Simulation summary

When aluminum oxide [No. 167] (corundum-type structure, in uniaxial strain normal to (10-10), lateral lattice held) is calculated with r2SCAN, the lowest phonon frequency (over a small supercell's wavevectors without the translations, negative if imaginary, at 12% tensile strain) is 4.75 THz.
We ran HSE06 ΔSCF on r2SCAN+rVV10 geometries on a surface In atom (bonded to 5 O; 1.5 Å below the adsorbate-free surface's top heavy atom) beside the adsorbed product of the step O-H* + Hf(NMe2)4 → O-Hf(NMe2)3* + HNMe2 on hydroxylated bixbyite In2O3(111), with 3.4 bridging OH per nm² (coverage 0.56 per nm²) (remark: its lab check passed, but had no case like this; its calibration, in a metal, may not carry over; the product may have lower forms; less sure, as electrons probably drifted into a level that the hole pulls down) and found that its core-level In 3d5/2 binding energy (from the vacuum level of the adsorbate-free surface, calibrated to one measured line) is 448.81 eV.
We ran r2SCAN+rVV10 on wurtzite-type GaN with magnesium substituted on 25% and titanium on 25% of the cation sites (stress-free, one quasi-random Ga24Mg12Ti12N48 cell) and found that its mean Born effective charge of N (perpendicular to c) is -2.75 e and its mean Born effective charge of N (along c) is -2.89 e.
We ran scalar-relativistic PBE0 on a pair of neutral He and Cr atoms in vacuum (lowest electronic state found, classical scattering by the repulsive part of the potential, by centre-of-mass energy) (remark: not checked against measurements) and found that its momentum-transfer cross section (at 100 eV) is 1.22 Å², its momentum-transfer cross section (at 300 eV) is 0.569 Å², its momentum-transfer cross section (at 1000 eV) is 0.219 Å² and its momentum-transfer cross section (at 3000 eV) is 0.0721 Å².
We ran transition-state theory on r2SCAN+rVV10 on the reaction Ru(tmm)(CO)3 → Ru(CO)3* + tmm* (Ru(tmm)(CO)3 = tricarbonyl(trimethylenemethane)ruthenium) at a full inhibitor layer of aniline (bound by aniline → C6H6N* + ½ H2; 5.4 per nm²), less one molecule per cell, on pristine Cu(111) (1.48 nm² cell, gas at 10 Pa) (remark: not checked against measurements; the top may be a constrained point on the way into the layer; with estimated vibrations) and found that its Arrhenius activation energy of the reaction from the adsorbed state (250 °C) is 2.50 eV, its log10 of the prefactor of the reaction from the adsorbed state in s⁻¹ (250 °C) is 13.3, its log10 of the rate constant of the reaction from the adsorbed state in s⁻¹ (250 °C) is -10.9, its log10 of the reverse rate constant in s⁻¹ (250 °C) is 4.9 and its log10 of the forward rate per site in s⁻¹, ignoring the reverse reaction (250 °C) is -20.8.
We ran HSE06 (relaxed in HSE06) on amorphous indium gallium oxide (In:Ga = 2:1 in atomic ratio) with interstitial oxygen (mean over sites) (remark: a learned potential made the glass; not checked against measurements, and a related check on crystals missed) and found that its effective correlation energy U is -0.98 eV.
We ran optB88-vdW//rev-vdW-DF2 on CH<sub>2</sub>CHC(O)CHCHCHC(ads) → CH<sub>2</sub>CHC(O)CHCCHC(ads) + H(ads) on the Ni(111) surface (remark: not checked against measurements; close to its periodic image, so may depend on the cell's size) and found that its reaction energy (each species adsorbed separately) is 0.25 eV.
We ran optB88-vdW//rev-vdW-DF2 on adsorbed SiH<sub>2</sub>Cl on Si-terminated tetragonal MoSi<sub>2</sub>(112) (remark: the same calculation in rev-vdW-DF2 missed its lab check; some starts fell apart, so it may be short-lived) and found that its formation energy (against SiH4(g), HCl(g) and H2(g)) is -1.73 eV.
When the Al-terminated RuAl(100) slab with one In atom substituted for Al in its uppermost atomic plane is calculated with rev-vdW-DF2 (remark: this method missed its lab check on pure metals), the substitution energy (In taken from gaseous InH3 minus 3/2 H2, Al returned to solid Al) is -1.32 eV and the segregation energy (from the like site 5.8 Å deep, negative if this site is favored) is -1.29 eV.
When a pair of neutral Li and Os atoms in vacuum (lowest electronic state found, relative to the separate atoms) is calculated with scalar-relativistic Hartree-Fock (remark: not checked against measurements), the interaction energy (0.4 Å apart) is 713.9 eV, the interaction energy (0.45 Å apart) is 512.0 eV, the interaction energy (0.5 Å apart) is 374.1 eV and the interaction energy (0.6 Å apart) is 210.5 eV.
We ran LAK on r2SCAN geometries on 3C-SiC (F-43m) at a substitutional As doping level of 7.6×10²⁰/cm³ (1.56% of C sites) (periodic array of neutral dopants, at the undoped r2SCAN lattice, no spin-orbit coupling) (remark: the same calculation in HSE06 missed its lab check) and found that its theoretical change in the band gap on doping (between the host-like band edges) is -0.118 eV.
When La-doped monoclinic Hf<sub>0.5</sub>Zr<sub>0.5</sub>O<sub>2</sub> (P21/c) with La on 6.25% of cation sites and charge-compensating vacancies on 1.56% of O sites (clamped to the polar phase's (001) plane at -2% biaxial strain, in its own lowest orientation, one quasi-random Hf15Zr15La2O63 cell) is calculated with PBEsol (remark: not checked against measurements), the energy relative to the polar Pca21 film is -17.3 meV per formula unit.
When the reaction of Al(C<sub>2</sub>H<sub>5</sub>)<sub>3</sub> with HCl to form Al(C<sub>2</sub>H<sub>5</sub>)<sub>2</sub>Cl and C<sub>2</sub>H<sub>6</sub> in the gas phase is calculated with transition-state theory with Eckart tunneling on CCSD(T)//ωB97X-D3(BJ) (remark: the same calculation in ωB97M-V missed its lab check on rates; overstated, as the saddle lies below the reactants), the log10 of the rate constant in cm³ molecule⁻¹ s⁻¹ (100 °C, high-pressure limit) is -13.4, the log10 of the rate constant in cm³ molecule⁻¹ s⁻¹ (200 °C, high-pressure limit) is -13.3, the log10 of the rate constant in cm³ molecule⁻¹ s⁻¹ (300 °C, high-pressure limit) is -13.3 and the log10 of the rate constant in cm³ molecule⁻¹ s⁻¹ (400 °C, high-pressure limit) is -13.2.
When the surface reaction cyclo[CH(SiH<sub>3</sub>)CHCHCHCH](ads) → cyclo[CH(SiH<sub>2</sub>)CHCHCHCH](ads) + H(ads) on ScSi(010) with Sc/Si termination (cell with c < a < b) is calculated with RPBE//rev-vdW-DF2 (remark: not checked against measurements; the program warned about an electronic state), the reaction energy (each species adsorbed separately) is -0.20 eV.
When a surface Mo atom (bonded to 2 O and 10 Mo, and to N of the adsorbate; 1.1 Å below the adsorbate-free surface's top heavy atom) beside reacted imidazole (split into C3H3N2 (on Mo) and H (on Mo)) on O-covered Mo(110) (0.50 ML, threefold sites, 2×1) (coverage 0.89 per nm²) is calculated with r2SCAN+rVV10 (remark: other products may be lower), the shortest bond length Mo-O is 2.06 Å, the longest bond length Mo-O is 2.09 Å, the shortest bond length Mo-Mo is 2.64 Å, the longest bond length Mo-Mo is 3.20 Å and the bond length Mo-N (to the adsorbate) is 2.17 Å.
When the gas-phase ion-pair formation e⁻ + NEt2 → NEt⁺ (rearranged) + C2H5⁻ + e⁻ (parent molecule: diethylaminyl radical) is calculated with CCSD(T)//ωB97X-D3(BJ) (remark: not checked against measurements), the thermochemical threshold energy at 0 K is 10.30 eV.
When Mn<sub>Si</sub> in 4H-silicon carbide (on the hexagonal site of Si, net spin 2 μB at charge +1 and 3 μB at charge 0) is calculated with DD-r2SCAN (remark: such values missed their lab check), the emission width at 0 K (electron capture at charge +1) is 0.42 eV and the emission width at 0 K (hole capture at charge 0) is 0.37 eV.
We ran r2SCAN+rVV10 on rock salt Al0.83Sc0.17N with Ga on 50% of the cation sites (stress-free, one quasi-random Ga24Al16Sc8N48 cell) and found that its mean Bader charge of Ga is 1.74 e, its mean Bader charge of Sc is 1.92 e, its mean Bader charge of Al is 2.53 e and its mean Bader charge of N is -2.03 e.
We ran RPBE on the jump of one solute Ga atom into a neighboring Ir vacancy in iridium [No. 225] (2.72 Å jump with fractional vector 0, 0.5, 0.5) (remark: not checked against measurements) and found that its energy barrier is 0.33 eV.
We ran HSE06 at r2SCAN's lattice on an In<sub>Hf</sub>-N<sub>O</sub> pair in monoclinic hafnia (charge +4, at a 3-fold site of O, C1 symmetry, local vibrational mode: the 3rd highest of 3) (remark: its lab check passed, but had no case like this; the structure may be metastable in r2SCAN) and found that its harmonic wavenumber is 924 cm-1.
When the gas-phase dissociation Ti(C5Me5)(OMe)2 → Ti(OMe)2 + C5Me5 is calculated with r2SCAN-D4//ωB97X-D3(BJ) (remark: not checked against measurements), the bond dissociation energy at 0 K is 3.79 eV.
When a pair of neutral Na and W atoms in vacuum (lowest electronic state found, head-on collision, by centre-of-mass energy) is calculated with scalar-relativistic r2SCAN (remark: not checked against measurements; lacks spin-orbit coupling, which matters here), the distance of closest approach (at 1 eV) is 2.110 Å, the distance of closest approach (at 3 eV) is 1.891 Å, the distance of closest approach (at 10 eV) is 1.576 Å, the distance of closest approach (at 30 eV) is 1.283 Å and the distance of closest approach (at 100 eV) is 0.989 Å.
We ran HISS on a silicon vacancy close to the Si(001)/HfO<sub>2</sub> interface (3.1 Å into the Si from interface 1, the upper (001) face of Si against HfO2, at a site bonded to 4 Si, Fermi level at the VBM of Si, against Si) (remark: one site in one model; not checked against measurements) and found that its formation energy (charge -1) is 5.27 eV and its formation energy (charge -2) is 6.61 eV.
We ran r2SCAN on HSE06 geometries on N<sub>O</sub> in hafnon (hafnium silicate) (charge +3, spin 1, about C1 symmetry, nucleus: Hf with 8 O at 2.00 to 2.68 Å, 3.66 Å from the atom with the most spin) (remark: this charge is never the stable one; a lower, rearranged state exists) and found that its net spin on the atom (in its Voronoi cell) is 0.007 electrons.